DFT results

## LuBrI₂ in P2₁/m, No. 11
r²SCAN0 results
calculated smallest direct gap: 4.494 eV